Within r2SCAN+SOC, a Ge_C center in ytterbium nickel borocarbide (space group I4/mmm, no. 139) (1-in-5 replacement) (remark: doubtful: it includes the strain energy of another functional's geometry) is found to have an energy of substitution of 2.68 eV. A Cd_Zn center (site 3 of 6) in BeZn6S4Te3 (space group Cm, no. 8) (1-in-12 replacement) was studied in M05-2X, where its calculated maximum gap around the Fermi energy equals 4.252 eV and its calculated E_gap (HOMO-LUMO) equals 4.252 eV. Within PBEsol+D3(BJ), a Se_P center in a sheet of CaPS3 (1-in-6 replacement) (remark: doubtful: the cell's symmetry or starting geometry may have kept it from a lower structure) is found to have a max. atomic spin moment m_s of 0.144 μ_B. Within PET-MAD-S 1.6 (machine-learned potential), a Br_Se center (site 7 of 10) in ZrSnPt3Se10 (space group P3m1, no. 156) (1-in-30 replacement) (remark: doubtful: it includes the strain energy of another functional's geometry) is found to have an energy of substitution of 0.41 eV. Within r2SCAN+D4, an As_Te center (site 1 of 2) in Cd3Hg3S4Te2 (space group P3m1, no. 156) (1-in-6 replacement) (remark: doubtful) is found to have a net spin magnetisation per cell of 0.000 μ_B and a max. atomic spin moment m_s of 0.000 μ_B. Within PET-OMat-S (machine-learned potential), ZrNiGe (space group P63mc, no. 186) is found to have a lowest optical phonon frequency at Γ (imaginary shown as negative) of 133.4 cm^-1. Ba2P (space group Cmce) was studied in HSE06, where its average DOS within approximately ±0.4 eV of the Fermi level equals 0.433 states/eV per atom. Within vdW-DF3-opt1, a two-dimensional (2D) nanosheet of Mo3S3SeTe2 (space group Cm, no. 8) (thickness 1 layer) (remark: doubtful: it includes the strain energy of another functional's geometry) is found to have an E_form of -0.64 eV atom⁻¹. Within r2SCAN, Ni2Al3 (space group I4/mmm) is found to have an average DOS within approximately ±0.4 eV of the Fermi level of 0.255 states/eV per atom. Within HSE06+D3(BJ), Pt2Se3Te (space group Pm, no. 6) is found to have a calculated bandgap of 0.00 eV. The (110) surface of Pd4AuSn (space group C2/m) (7.1 Å film) was studied in r2SCAN, where its E_vac − E_F equals 4.74 eV. A Pb_In center (site 1 of 3) in In3Ga4AlSb8 (space group Pm, no. 6) (1-in-6 replacement) was studied in r2SCAN, where its calculated E_gap (HOMO-LUMO) equals 0.000 eV.